Formula  Symmetry  Case  Functional  Remark  Result
In5N2AsSb2  Cm  (010) surface, 4.0 Å film  N12  doubtful: it includes the strain energy of another functional's geometry  E_surf 0.24 J/m²
Sr2P (11-20) surface  R-3m, #166  4.5 Å film  PET-MAD-S 1.6 (machine-learned potential)  -  E_surf 0.64 J/m²
BaCaRh2Ge2  P4mm, #99  As-on-Ge substitution (AsGe) (site 2 of 2), 1 in 8  AM05  doubtful: it includes the strain energy of another functional's geometry  substitution energy -0.39 eV
WMoSiGe3 (010) surface  Cm, #8  8.2 Å film  MACE-MPA-0 (machine-learned potential)  -  E_surf 2.01 J/m²
Ba2Cu4AsSb3  C222  Pb substituting for Sb (4-fold site), 1 in 9  PET-OMat-S (machine-learned potential)  -  substitution energy 0.56 eV
Au3Ag7Zn  P3, #143  -  BEEF-vdW  doubtful  electronic DOS in a window of about ±0.4 eV centered on the Fermi energy 0.251 states/eV per atom
Cu2PtC6N8H6  P-3m1, #164  neutral H vacancy defect (VH), 69-atom cell  HSE06+D3(BJ)  -  theoretical electronic gap between occupied and empty levels 2.610 eV; total spin magnetic moment of the cell 1 μ_B; maximum local spin moment 0.473 μ_B
PtNi2B (001) surface  Cmcm, #63  10.5 Å film  DFT-r2SCAN  -  mean NN distance 2.052 Å; geometric slab thickness excluding atomic radii 9.333 Å; minimum distance between any two atoms 1.972 Å
Ag4CuIn (11-20) surface  P3m1, #156  8.8 Å film  AM05  -  work function 3.87 eV
AgMnSe2 (11-20) surface  R3m, #160  3.7 Å film  DFT-HSE06  not the ground state  ionization potential (IP) 5.44 eV
La6RhSb2  P31m, #157  neutral N at an interstitial site (N(i)), 27-atom cell  r2SCAN+D3(BJ)-ATM  -  electronic DOS in a window of about ±0.4 eV centered on the Fermi energy 0.984 states/eV per atom
SrCu2O3  Cmmm, #65  F-on-O substitution (FO) (3-fold site), 8.33% F  DFT-PBEsol  -  electronic DOS in a window of about ±0.4 eV centered on the Fermi energy 0.306 states/eV per atom
Sr2AuZn4Al3  P-4m2, #115  neutral Sr vacancy defect (VSr), 40-atom cell  DFT-r2SCAN  -  mean outward NN displacement Δr around the defect -0.030 Å; max. displacement of host atoms 0.427 Å
Sc2GeO5  C2/c, #15  neutral Sc vacancy defect (VSc) (site 3 of 3), 48-atom cell, from the pure elements  DFT-r2SCAN  -  E_f 15.60 eV
V3WMo4  P4/mmm  neutral W vacancy, 32-atom cell, from the pure elements  DFT-PBEsol  -  E_f 3.87 eV
Fe6Co4PtNi  Amm2, #38  Ir-on-Co substitution (IrCo) (next to 5 Co, 8 Fe and 1 Ni), 1 in 12  DFT-PBEsol  -  electronic DOS in a window of about ±0.4 eV centered on the Fermi energy 0.982 states/eV per atom; spin polarisation near the Fermi level -51.53 %; maximum local spin moment 2.747 μ_B
NbRuCo4  F-43m, #216  Zr-on-Nb substitution (ZrNb), 1 in 4  DFT-PBEsol  -  electronic DOS in a window of about ±0.4 eV centered on the Fermi energy 1.312 states/eV per atom; spin polarisation near the Fermi level -38.80 %; total spin magnetic moment of the cell 23.89 μ_B; maximum local spin moment 1.429 μ_B
Ta2W (10-10) surface  P-3m1, #164  7.9 Å film  optB88-vdW  -  work function 4.16 eV
YbMgSn  P31m, #157  neutral Yb on the Mg site (YbMg), 27-atom cell, from the pure elements  DFT-HSE06  doubtful: it includes the strain energy of another functional's geometry  E_f 0.45 eV
BaAu (100) surface  Pnma, #62  16.5 Å film  rMS-RPBEl  -  work function 1.76 eV
TiTa2Ru4Al (11-20) surface  R-3m, #166  6.5 Å film  DFT-HSE06  -  electronic DOS in a window of about ±0.2 eV centered on the Fermi energy 0.515 states/eV per atom
Ta2InSe2S2  Imm2, #44  -  DFT-PBEsol  -  electronic DOS in a window of about ±0.2 eV centered on the Fermi energy 0.384 states/eV per atom; GH 30.80 GPa; Young's modulus E in the Hill approximation 76.76 GPa; νH 0.246; longitudinal wave velocity of the polycrystalline aggregate 3.496 km s⁻¹; shear sound speed (polycrystalline) 2.028 km s⁻¹
BeHg3S4  P1, #1  Sb-on-Hg substitution (SbHg) (site 3 of 3), 1 in 12  DFT-HSE06  -  theoretical width of the largest electronic gap close to EF 1.148 eV; theoretical electronic gap between occupied and empty levels 0.000 eV
V3Ru3Ga2 (11-20) surface  R3m, #160  10.5 Å film  DFT-HSE06  -  electronic DOS in a window of about ±0.2 eV centered on the Fermi energy 0.411 states/eV per atom
SrPtZn (010) surface  Pnma, #62  8.9 Å film  AM05  -  theoretical Eg 0.00 eV
Mg2CdHgSe4  Cm, #8  -  DFT-r2SCAN  -  average distance d_avg from Cd to the 4 nearest atoms 2.658 Å; average distance d_avg from Hg to the 4 nearest atoms 2.680 Å
Ta3W3B4  C2, #5  -  DFT-r2SCAN  -  electronic DOS in a window of about ±0.4 eV centered on the Fermi energy 0.302 states/eV per atom
Zr6N6Te2S  P-31m, #162  -  WC  -  electronic DOS in a window of about ±0.4 eV centered on the Fermi energy 0.079 states/eV per atom
Sr2LaInTe4  P2/m, #10  Sb-on-Te substitution (SbTe) (next to 2 In, 1 La and 3 Sr), 1 in 16  DFT-HSE06  doubtful: it includes the strain energy of another functional's geometry  substitution energy 1.81 eV
LaPtAs  -  (110) film, about 7 Å thick (on the ordered crystal's own axes), with Eu for the outermost La  DFT-PBEsol  -  theoretical Eg 0.00 eV
Ti4Zr2Co5Rh  I4/mmm, #139  -  DFT-r2SCAN  doubtful: it includes the strain energy of another functional's geometry  energy relative to the composition-weighted average of Ti2ZrCo3 and Ti2ZrRh3 in their P4/mmm forms 10.14 meV per atom
Fe3Sn  P63/mmc  (10-10) surface, 9.3 Å film  DFT-HSE06  -  electronic DOS in a window of about ±0.2 eV centered on the Fermi energy 0.266 states/eV per atom; spin polarisation near the Fermi level -27.87 %; maximum local spin moment 3.044 μ_B